r2SCAN predicts that CaGa$_6$Ir (P4/mmm) has a bulk modulus of 83 GPa. r2SCAN predicts that PdCuIn4 (I422) has a bulk modulus of 84 GPa. r2SCAN predicts that FLaSe$_2$ (P-1) has a bulk modulus of 47 GPa. r²SCAN+U predicts that Co$_2$F$_8$Fe (Fmm2) has a bulk modulus of 119 GPa. r²SCAN+rVV10 gives La3RhSe2 (I4/mmm) a bulk modulus of 69 GPa. r2SCAN gives Hf$_2$Mg$_3$Ni$_2$ (Cmmm) a bulk modulus of 71 GPa. r²SCAN+U predicts that F$_5$OV$_2$ (P1) has a bulk modulus of 28 GPa. r2SCAN predicts that Al$_6$CoPd$_3$ (P3m1) has a bulk modulus of 144 GPa. r2SCAN gives O$_6$SnSrTe (P312) a bulk modulus of 99 GPa. r2SCAN predicts that AgAuPt (C2/m) has a bulk modulus of 166 GPa. r2SCAN predicts that Fe$_6$GeLa$_{12}$ (Im-3) has a bulk modulus of 36 GPa. r2SCAN gives InNi$_2$Y$_2$ (Cmmm) a bulk modulus of 84 GPa. r2SCAN gives Ag$_2$Ba$_2$CuF$_{14}$Zn (C2/c) a bulk modulus of 63 GPa. r2SCAN gives CoGa$_3$Rh$_2$ (P4/mmm) a bulk modulus of 196 GPa. r2SCAN gives Ir$_3$RhY$_2$ (R-3m) a bulk modulus of 202 GPa. r²SCAN+U gives Co$_4$Na$_{10}$O$_9$ (P-1) a bulk modulus of 56 GPa. r2SCAN gives HfPdPt$_6$ (P4/mmm) a bulk modulus of 248 GPa. r2SCAN predicts that Ag$_5$F$_8$ (C2/m) has a bulk modulus of 33 GPa. r²SCAN+rVV10 predicts that Al$_2$SnTe (I-42d) has a bulk modulus of 48 GPa. r2SCAN predicts that Mg2MnTi3S8 (R-3m) has a bulk modulus of 80 GPa. r2SCAN predicts that In$_3$Ti$_2$Zr$_3$ (P6$_3$/mcm) has a bulk modulus of 105 GPa. r²SCAN+rVV10 gives Br$_8$K$_2$Sr$_3$ (C2/m) a bulk modulus of 15 GPa. r2SCAN predicts that Ag$_4$Cu (I4/mmm) has a bulk modulus of 111 GPa. r2SCAN gives Ga$_3$Ir$_4$La$_2$Sb (P-4m2) a bulk modulus of 144 GPa. r2SCAN gives IrRh$_2$Te$_6$ (C2/m) a bulk modulus of 89 GPa. r2SCAN predicts that La$_4$Pb$_3$ (I-43d) has a bulk modulus of 46 GPa. r2SCAN gives Fe$_2$NZr$_4$ (Fd-3m) a bulk modulus of 135 GPa. r2SCAN gives Ba$_2$InO$_6$Pt (Fm-3m) a bulk modulus of 154 GPa. r²SCAN+U gives CrO$_8$P$_2$SrZn (P-1) a bulk modulus of 89 GPa. r2SCAN predicts that Ag$_2$Au$_2$Bi (C2/m) has a bulk modulus of 96 GPa. r2SCAN predicts that MnCu6Ga (P-6m2) has a bulk modulus of 143 GPa. r2SCAN gives BiC$_2$Hf$_4$In (P-6m2) a bulk modulus of 137 GPa.